WRhCu₂ [P4/mmm] by HISS (remark: doubtful: it relaxed to a cell whose proportions differ from the given one's by over 8%; without LO-TO splitting) => highest zone-center phonon frequency 214 cm⁻¹
V₂S [P4/nmm] by vdW-DF3-opt1 => volume 14 Å³ per atom
Al₃NAs₂ [I4̄m2] by mBEEF => computed band gap 0.7 eV
La₂AgAu [R3m] by PET-MAD-S 1.6 (machine-learned potential) => shear modulus (Hill average) 16.15 GPa, Young's modulus (Hill average) 44.26 GPa, elastic constant C11 73.21 GPa, elastic constant C12 47.58 GPa, elastic constant C13 48.40 GPa, elastic constant C33 77.50 GPa
KNaZn₂P₂ [P3̄m1] by GGA-PBEsol (remark: without LO-TO splitting) => highest zone-center phonon frequency 335 cm⁻¹
ScAlN₂ [P4/mmm], at 1.5 gigapascals by HSE06 hybrid DFT => computed band gap 1.8 eV
ZnSc₂Zr [P4/mmm] by r2SCAN meta-GGA => resistivity times mean free path, ρλ (in the basal plane) 11.44 10⁻¹⁶ Ω m², resistivity times mean free path, ρλ (along c) 23.55 10⁻¹⁶ Ω m²
Cd4Te3Se [P-43m] by DFT-LDA => volume 31 Å³ per atom
AuPd₄ [I4/mmm] by DFT-LDA => density of states within about 0.2 eV of the Fermi level 1.275 states/eV per atom
GeGaSbS [P3m1] by SevenNet-0+D3(BJ) (machine-learned potential) => volume 24 Å³ per atom
In₂Al₅P₄As₃ [R3m] by MACE-MPA-0 (machine-learned potential) => formation energy -0.4 eV per atom
MgZn2S2Se [I-4m2] by GGA-PBEsol => formation energy -1.0 eV per atom
Na₂AgBr₃ [I4/mmm] by HSE06 hybrid DFT => computed band gap 3.0 eV
Ba₂Mg₂SeS₃ [Pmm2] by PET-OMat-S+D3(BJ) (machine-learned potential) => volume 26 Å³ per atom
tungsten carbide (WC) [P2₁/m] by optB86b-vdW => density of states within about 0.4 eV of the Fermi level 0.417 states/eV per atom
GaAl₄N₅ [I4/m] by evGW0@r²SCAN => computed band gap 5.2 eV